Computed values

According to RPBE on rescaled r2SCAN geometries, a free-standing 1.12 nm thick (101) film of CuAl2 (I4/mcm) (18 atomic layers, both faces Al-terminated and cut 0.34 Å above the next Cu layer, with 4.3 H atoms/nm² adsorbed in an ordered layer on the top face, 300 K, current along [010]) (remark: not checked against measurements) has a conductance per unit width in the ballistic limit (Fermi energy shifted by -0.2 eV) of 8.20 G₀/nm, a conductance per unit width in the ballistic limit (Fermi energy shifted by -0.1 eV) of 8.48 G₀/nm, a conductance per unit width in the ballistic limit (Fermi energy shifted by +0.1 eV) of 7.44 G₀/nm and a conductance per unit width in the ballistic limit (Fermi energy shifted by +0.2 eV) of 7.49 G₀/nm.
According to r²SCAN, an unsupported (0001) film with a thickness of 0.72 nm, made of TaN (tantalum mononitride) (P-6m2) (5 atomic layers, both faces Ta-terminated, with 6.7 H atoms/nm² adsorbed in an ordered layer on the top face, 300 K, current along [1-100]) (remark: not checked against measurements; magnetic here, unlike the bulk, perhaps spuriously; functionals differ widely on its moments; not relaxed again in its lowest spin state; another spin state competes) has a G_ball/W of 4.06 G₀/nm, a Sharvin conductance per unit area of 0.435 ×10¹⁵ S/m², a ballistic conductance per unit area relative to bulk of 12.2, a relative conductivity σ/σ_bulk (constant-τ approximation, same τ for both) of 10.9, a majority-spin fraction of the ballistic conductance of 29 % and a ballistic conductance relative to the clean film along the same crystal direction of 0.683.